Calculations on oxygen vacancy near the a-HfO2/a-SiO2 interface (in the amorphous HfO2, 5.5 Å away from interface 1) with r²SCAN (remark: one site in one model; the same calculation in HSE06 missed its lab check) yield a +1/0 trap level above the valence band edge of amorphous HfO2 of 3.61 eV.